{"compound": "orthorhombic Sc-Ir-Au compound Sc5IrAu2", "space_group": "Pbam", "method": "r²SCAN", "density of states at the Fermi energy including spin-orbit interaction [per eV per atom]": 0.72}
{"compound": "monoclinic barium platinum tin arsenide Ba2Pt6SnAs", "space_group": "C2/m", "method": "r²SCAN", "density of states at the Fermi energy including spin-orbit interaction [per eV per atom]": 0.37}
{"compound": "tetragonal tungsten nickel germanide WNi14Ge", "space_group": "P4/mmm", "method": "r²SCAN", "density of states at the Fermi energy including spin-orbit interaction [per eV per atom]": 1.13}
{"compound": "tetragonal Hf-Ta-Mo compound HfTa2Mo3", "space_group": "P4/mmm", "method": "r²SCAN", "density of states at the Fermi energy including spin-orbit interaction [per eV per atom]": 1.06}
{"compound": "tetragonal Sc-Hf-Cu compound ScHfCu4", "space_group": "P4/mmm", "method": "r²SCAN", "density of states at the Fermi energy including spin-orbit interaction [per eV per atom]": 0.31, "cohesive energy with SOC [eV atom⁻¹]": 4.47}
{"compound": "tetragonal Co-Ir-Al compound Co4IrAl5", "space_group": "P4/mmm", "method": "r²SCAN", "density of states at the Fermi energy including spin-orbit interaction [per eV per atom]": 0.24, "cohesive energy with SOC [eV atom⁻¹]": 4.92}
{"compound": "orthorhombic Hf-Pt compound HfPt2", "space_group": "Cmcm", "method": "r²SCAN", "density of states at the Fermi energy including spin-orbit interaction [per eV per atom]": 0.58, "cohesive energy with SOC [eV atom⁻¹]": 6.53}
{"compound": "hexagonal Sc3SbN2", "space_group": "P63/mmc", "method": "r²SCAN", "density of states at the Fermi energy including spin-orbit interaction [per eV per atom]": 0.40}